At the r2SCAN level, BaSr(O2)2 (space group C2/m) shows a calculated density of 5.13 g cm⁻³, an E_hull (compound itself excluded from the hull) of 32 meV atom⁻¹ and a crystal binding energy relative to isolated atoms of 4.57 eV atom⁻¹.
At the r2SCAN level, the cobalt gallium nitride Co3GaN (space group Pm-3m) shows a volume of 10.3 Å³/atom.
At the r2SCAN level, Cd3TeS2 (space group Cmc2_1) shows an effective mass of electrons of 0.14 m_e.
At the r2SCAN+rVV10 level, the (11-20) surface of Cd5Te4Se (space group P3m1) shows an ionization potential (IP) of 5.63 eV.